Formula; Case; Method; Result
full-Heusler Co₂MnAl; (210) slab; r2SCAN; WF 4.3 eV
rhombohedral LaAlO₃; (11-20) slab; r2SCAN; surface energy 1.5 J/m²